DFT results

Formula & Space group & System & Functional & Formation energy [eV] \\
\hline
Th₃Ir₃O₁₁ & #201 & neutral V(O) defect, O-rich & r²SCAN & 3.22 \\